Computed values

Formula & Space group & Theory & Volume [Å³/atom] \\
\hline
cubic ordered Rb0.25Na0.75PaS3 & Im-3, no. 204 & r2SCAN+rVV10 & 25.7 \\